First-principles data

C<sub>12</sub>H<sub>32</sub>N<sub>2</sub>Se<sub>9</sub> in C2, No. 5 by rVV10 => B<sub>0</sub> 10 GPa
C<sub>10</sub>ZnMn<sub>2</sub>O<sub>10</sub> in P-1, No. 2 by rVV10 => B<sub>0</sub> 12 GPa
Bi<sub>3</sub>In<sub>7</sub>As<sub>2</sub>Sb<sub>2</sub> in R3m, No. 160 by r2SCAN => formation energy -0.18 eV/atom
AlAgSiTe<sub>4</sub> in I-4, No. 82, +2.4% uniaxial strain along [001] by LAK => CBM effective mass 0.57 mₑ
AlGa<sub>4</sub>BP<sub>4</sub>Sb<sub>2</sub> in Cm, No. 8 by PBEsol => formation energy -0.21 eV/atom
YCo2NiGa4 in R-3m, -1.5% uniaxial strain along [0001] by HSE06 => electronic density of states near the Fermi level (within about 0.2 eV) 0.370 states/eV per atom, E<sub>strained</sub> − E<sub>unstrained</sub> 1.609 meV atom⁻¹, axial stress under uniaxial loading (tensile positive) -2.214 GPa
Rh-Ni-Al compound Rh<sub>5</sub>NiAl<sub>6</sub> in Cmmm, No. 65 by SevenNet-l3i5 (machine-learned potential) => B<sub>0</sub> 191 GPa
Ta-Mn-Co-Al compound TaMnCoAl in F-43m, No. 216 by PET-OMat-S+D3(BJ) (machine-learned potential) => minimum optical phonon frequency ω<sub>min</sub> at the Γ point (imaginary modes negative) 210.2 cm⁻¹
In<sub>6</sub>Cr<sub>6</sub>P<sub>2</sub>N in C2/m, No. 12 by r2SCAN => mean radius of the first coordination shell around the chromium site 2.076 Å
GaAlTeSSe in Pc, No. 7 by HSE06 => theoretical E<sub>g</sub> 2.82 eV
C<sub>3</sub>H<sub>6</sub>N<sub>8</sub>O<sub>6</sub> in P-1, No. 2, at 2 GPa by LDA (remark: doubtful) => directionally averaged hole effective mass (harmonic mean) 4.125 mₑ
Bi<sub>3</sub>SbTe<sub>6</sub> in R-3m, No. 166 by r2SCAN+rVV10 => lattice parameter a 4.370 Å, c 125.4 Å, density 7.274 g/cm³, average nearest-neighbour interatomic distance 3.085 Å, shortest bond length from Bi to its first coordination sphere 3.060 Å, longest Bi–X distance (X = first-shell neighbor) 3.256 Å